DFT results

Compound	Symmetry	System	Method	Remark	Result	experiment
CsAuBr2	P4/nmm	-	hybrid DFT (HSE06)	-	calculated band gap 1.76 eV	-
InGa6P7	I-4m2, tetragonal	+1% (110) biaxial strain	DFT (r2SCAN)	-	mean atomic volume 21.2 A^3/atom	-
Ti5Cr	Cmmm, orthorhombic	-	MACE-MPA-0 (machine-learned potential)	-	formation enthalpy 0.03 eV atom⁻¹	-
SrLiZnAs2	I-4m2, tetragonal	constrained to the SrPdZnAs2 lattice	DFT (r2SCAN)	-	mean nearest-neighbour distance 2.698 Å; Li-site bond length averaged over the 4 nearest neighbours 2.545 Å	-
LaGeO2Br	I4mm, tetragonal	-	RS-DDH	-	calculated band gap 3.34 eV	-
MoIrCo5Al	Amm2	-	GAM	-	calculated band gap 0.00 eV	-
CsUO3Br	P2_1/m, monoclinic	uniaxial strain ∥ [010]: +3%	LDA+SOC	-	mean atomic volume 22.3 A^3/atom	-
NbFe3	Pm-3m, cubic	constrained to the VFe3 lattice	DFT (PBEsol)	-	bulk elastic modulus 373 GPa	-
PdPt4	C2/m	+1% uniaxial strain along [010], other dimensions held	SevenNet-l3i5 (machine-learned potential)	-	energy relative to the unstrained structure 1.521 meV atom⁻¹; σ_uniaxial (tensile > 0) 3.048 GPa	-
GaAl2P3	Cc, monoclinic	+2% strain along [100], no Poisson relaxation	DFT (PBEsol)	-	harmonic average of the effective mass of holes over crystal directions 0.301 mₑ; energy relative to the unstrained structure 3.840 meV atom⁻¹; σ_uniaxial (tensile > 0) 3.077 GPa	-
C4H3N3	Pc	at 1.5 GPa	RS-DDH	-	calculated band gap 6.76 eV	-
Pb3Se4	C2/m	-	PET-OMAD-S (machine-learned potential)	-	shear modulus (VRH average) 10.60 GPa; Young's modulus (Voigt–Reuss–Hill average) 28.48 GPa; Voigt-Reuss-Hill Poisson ratio ν_VRH 0.343; polycrystalline P-wave velocity 2.428 km/s; speed of sound (shear waves, polycrystal) 1.187 km/s; Debye temperature from elastic constants 128.4 K	-
CrFe3Se4	P-43m, cubic	-	optB88-vdW	-	DOS within ~0.2 eV of EF 1.202 states/eV per atom; spin polarization near the Fermi level -50.33 %; largest local magnetic moment (spin contribution) 2.548 μ_B	-
γ-GeTe	Pnma	at 1 GPa	hybrid DFT (HSE06)	doubtful: the cell's symmetry or starting geometry may have kept it from a lower structure	calculated band gap 0.34 eV	GeTe (R3m) at ambient pressure: optical gap = 0.8 eV (crystalline, approximate absorption edge, probably Burstein-shifted above the true gap)
LaScOSe2	P4/nmm, tetragonal	constrained to the LaInOSe2 lattice	hybrid DFT (HSE06)	-	calculated minimum vertical band gap 1.030 eV	-
Pd2AuCuSn4	P-31m, trigonal	-	hybrid DFT (HSE06)	-	DOS within ~0.4 eV of EF 0.293 states/eV per atom	-